Simulation summary

Formula	Case	Functional	Remark	Result
NH<sub>3</sub>-aided aqueous reaction of water with the Ta<sub>2</sub>O<sub>5</sub> model cluster TaO(OH)<sub>2</sub>-OTaO(OH)<sub>2</sub> that breaks the Ta–O bond	hydrolysis reaction, 3 additional explicit waters, etchant concentration 1 mol/L	PBE0-D3(BJ)/SMD//B3LYP-D4	this method missed its lab check; rough, as its top isn't a saddle; the metal has fewer neighbors than in many solids, so may react far more easily than its film; the metal may hold too few waters; ωB97M-V's barriers on metals are below measured ones; forms with a further bridge, which can be much lower, were left out	Gibbs free energy of activation ΔG‡ at 25 °C for the greatest climb from the reactants or any previously reached minimum 55.8 kJ/mol; log10 of the pseudo-first-order Eyring rate constant per bond in s⁻¹ at 25 °C and 1 mol/L etchant 3.0
aqueous Si-N bond scission in SiF<sub>3</sub>-NHSiH<sub>3</sub> (a cluster representing silicon nitride) by H<sub>3</sub>PO<sub>4</sub> in the presence of H<sub>3</sub>O⁺	3 additional explicit water molecules, 1 M preassociated etchant, alternative associative pathway, not the lowest path found	ωB97M-V/C-PCM//B3LYP-D4	this method missed its lab check; ωB97M-V's Si-N barriers are far below those from measured etch rates	Gibbs free energy of activation ΔG‡ at 25 °C for the greatest climb from the reactants or any previously reached minimum 69.5 kJ/mol
aqueous cleavage of the Si-O bond of Si(OH)2-O in the ring Si(OH)2O(SiH2O)3 (a cluster model of SiO2) by water (helped by H3PO4)	extra explicit waters: 3, etchant: 1 M, mechanism: associative	r2SCAN-D4/SMD//B3LYP-D4	this method missed its lab check	Gibbs free energy of activation ΔG‡ at 25 °C for the greatest climb from the reactants or any previously reached minimum 86.1 kJ/mol; log10 of the pseudo-first-order Eyring rate constant per bond in s⁻¹ at 25 °C and 1 mol/L etchant -2.3
aqueous-phase Ge–H bond breaking by the HF<sub>2</sub>⁻ ion in GeH(GeH<sub>3</sub>)<sub>2</sub>-H (a molecular model of germanium)	1 M etchant, +6 explicit H2O, direct reaction, no adduct formed	ωB97M-V/SMD//B3LYP-D4	this method missed its lab check; ωB97M-V's barriers for Ge and SiGe are far above those from measured etch rates	Gibbs free energy of activation ΔG‡ at 25 °C for the greatest climb from the reactants or any previously reached minimum 135.9 kJ/mol; log10 of the pseudo-first-order Eyring rate constant per bond in s⁻¹ at 25 °C and 1 mol/L etchant -11.0; log_10 of the per-bond second-order Eyring rate constant (M⁻¹ s⁻¹) at 25 °C in the dilute limit -11.0
Si–O bond cleavage in the borosilicate glass cluster model SiF<sub>3</sub>–OB(OH)<sub>3</sub>⁻ by aqueous OH⁻	3 additional explicit waters, etchant concentration 1 mol/L, associative mechanism, alternative to the lowest-energy path located	LC-ωPBE-D3(BJ)/SMD//B3LYP-D4	this method missed its lab check; continuum solvation is poor at so high a charge	Gibbs free energy of activation ΔG‡ at 25 °C for the greatest climb from the reactants or any previously reached minimum 63.4 kJ/mol
the aqueous cleavage of the B-N bond of B(OH)2-NHB(NH2)2 (a cluster model of boron nitride) by HF2⁻	3 further explicit waters, etchant at 1 mol/L, associative path	ωB97M-V/C-PCM//B3LYP-D4	this method missed its lab check	Gibbs free energy of activation ΔG‡ at 25 °C for the greatest climb from the reactants or any previously reached minimum 74.3 kJ/mol; log10 of the pseudo-first-order Eyring rate constant per bond in s⁻¹ at 25 °C and 1 mol/L etchant -0.2
GeH<sub>2</sub>(GeH<sub>3</sub>)–OH + HF reaction in water (Ge–O cleavage, cluster model of Ge)	extra explicit waters: 3, etchant: 1 M, mechanism: associative	ωB97M-V/C-PCM//B3LYP-D4	this method missed its lab check	Gibbs free energy of activation ΔG‡ at 25 °C for the greatest climb from the reactants or any previously reached minimum 72.8 kJ/mol; log10 of the pseudo-first-order Eyring rate constant per bond in s⁻¹ at 25 °C and 1 mol/L etchant 0.0
breaking of the silicon-silicon bond in Si(SiH<sub>3</sub>)(OH)<sub>2</sub>-SiH<sub>3</sub> (a molecular model of silicon) by the F⁻ ion in water	extra explicit waters: 3, etchant: 1 M, mechanism: associative	DLPNO-CCSD(T)/CBS//B3LYP-D4 plus ωB97M-V/SMD solvation	this method missed its lab check	Gibbs free energy of activation ΔG‡ at 25 °C for the greatest climb from the reactants or any previously reached minimum 50.5 kJ/mol; log10 of the pseudo-first-order Eyring rate constant per bond in s⁻¹ at 25 °C and 1 mol/L etchant 3.9
HF-assisted hydrolysis of the Si–Si bond in the silicon cluster model Si(OH)<sub>3</sub>-SiH<sub>3</sub> in aqueous solution	3 additional explicit waters, etchant concentration 1 mol/L, associative mechanism, alternative to the lowest-energy path located	ωB97M-V/C-PCM//B3LYP-D4	this method missed its lab check; a structure keeps a stray imaginary mode	Gibbs free energy of activation ΔG‡ at 25 °C for the greatest climb from the reactants or any previously reached minimum 119.1 kJ/mol
the aqueous cleavage of the In-N bond of In(OH)2(H2O)-NHIn(OH)2(H2O) (a cluster model of InN) by H3PO4	3 further explicit waters, etchant at 1 mol/L, an alternative to the lowest path found, a path on which the metal first binds the new group	PBE0-D3(BJ)/SMD//B3LYP-D4	this method missed its lab check; the metal has fewer neighbors than in many solids, so may react far more easily than its film; the metal may hold too few waters; ωB97M-V's barriers on metals are below measured ones; forms with a further bridge, which can be much lower, were left out	Gibbs free energy of activation ΔG‡ at 25 °C for the greatest climb from the reactants or any previously reached minimum 82.5 kJ/mol
acidic Si–O hydrolysis (cluster: SiF<sub>3</sub>-OSi(OSiH<sub>3</sub>)<sub>3</sub>, model for: SiO<sub>2</sub>, etchant: aq. H<sub>3</sub>O⁺)	extra explicit waters: 3, etchant: 1 M, mechanism: associative	LC-ωPBE-D3(BJ)/SMD//B3LYP-D4	this method missed its lab check; probably too high, as the hydronium must stay beside the bond	Gibbs free energy of activation ΔG‡ at 25 °C for the greatest climb from the reactants or any previously reached minimum 67.0 kJ/mol; log10 of the pseudo-first-order Eyring rate constant per bond in s⁻¹ at 25 °C and 1 mol/L etchant 1.1
Si–O bond cleavage in Si(OSiH<sub>3</sub>)F<sub>2</sub>-OSiH<sub>3</sub> (a cluster model of SiO<sub>2</sub>) by H<sub>2</sub>SO<sub>4</sub> in aqueous solution	associative mechanism, 3 additional explicit waters, preformed etchant complex at 1 mol/L	ωB97M-V/C-PCM//B3LYP-D4	this method missed its lab check	Gibbs free energy of activation ΔG‡ at 25 °C for the greatest climb from the reactants or any previously reached minimum 72.9 kJ/mol; per-bond log10 TST rate (rate in s⁻¹) for 1 M preassociated etchant at T = 25 °C 0.0